DFT results

Mg2ZrAg (I4/mmm) was studied in DFT-r2SCAN, where its ρ equals 5.072 g/cm³, its ⟨d_NN⟩ equals 2.952 angstrom, its length of lattice vector a equals 4.967 angstrom, its c lattice constant equals 13.15 angstrom and its Ag-site bond length averaged over the 8 nearest neighbours equals 2.928 angstrom.
Ni5AgCu4In2 (Cm) was studied in DFT-r2SCAN, where its ρ equals 9.524 g/cm³, its ⟨d_NN⟩ equals 2.537 angstrom, its length of lattice vector a equals 13.96 angstrom, its cell parameter along the b axis equals 4.263 angstrom, its c lattice constant equals 5.669 angstrom and its cell angle beta (conventional cell) equals 113.8 °.